DFT results

r²SCAN+D3 run on a-Te0.77Ge0.23 (remark: a learned potential made the glass) finished: energy of formation (E_form) = 0.072 eV/atom